{"compound": "K2PbO3 (potassium plumbate)", "space_group": "Cmc21", "method": "r2SCAN", "computed least direct gap [eV]": 1.83, "computed band gap with spin-orbit coupling [eV]": 1.85}